Calculated properties

According to HSE06, Hg on Al's site in alpha-Al2O3 (R-3c) (in its lowest form at each charge) (remark: not checked against measurements) has a minimum principal component of the elastic dipole tensor, charge state -1, Fermi level at the valence band maximum (positive for expansion) of 12.1 eV, an intermediate principal value of the elastic dipole tensor (positive = expansive) for charge state -1, Fermi level at the VBM of 29.0 eV and a maximum eigenvalue of the elastic dipole tensor P$_{ij}$ for q = -1 and E$_F$ = E$_{VBM}$ (positive = expansive) of 29.0 eV. At the r2SCAN level, the $\mathrm{Ge_{Nb}}$-$\mathrm{V_{Nb}}$ complex in bcc Nb (at the lowest point of the migration energy curve) (remark: the same calculation in PBEsol missed its lab check) shows a minimum principal component of the elastic dipole tensor (positive = expansive) of -13.8 eV, a P$_2$, elastic dipole tensor eigenvalue with P$_1$ ≤ P$_2$ ≤ P$_3$ (positive for expansion) of -13.8 eV and a highest principal component of the elastic dipole tensor, P$_{max}$ (positive for expansion of the host) of -11.0 eV. At the HSE06 level, the point defect $\mathrm{Ir_{C}}$ in cubic diamond (C) (most stable geometry for each charge state) shows a P$_{min}$ (q = 0), lowest principal value of the elastic dipole tensor P$_{ij}$ (P > 0 for expansion) of 36.5 eV, a median of the three elastic dipole tensor eigenvalues for the defect with charge 0 (positive when the crystal tends to expand) of 36.5 eV and a largest eigenvalue of the defect force-dipole tensor at charge 0 (positive when the defect expands the lattice) of 47.3 eV. According to HSE06, the point defect $\mathrm{Zn_{Si}}$ in zincblende Si$_{0.5}$Ge$_{0.5}$ (atomically ordered alloy, global-minimum geometry for each charge state q) (remark: not checked against measurements) has a minimum principal component of the elastic dipole tensor, charge state -1, Fermi level at the valence band maximum (positive for expansion) of -2.8 eV, an intermediate principal value of the elastic dipole tensor (positive = expansive) for charge state -1, Fermi level at the VBM of 4.4 eV and a maximum eigenvalue of the elastic dipole tensor P$_{ij}$ for q = -1 and E$_F$ = E$_{VBM}$ (positive = expansive) of 4.4 eV.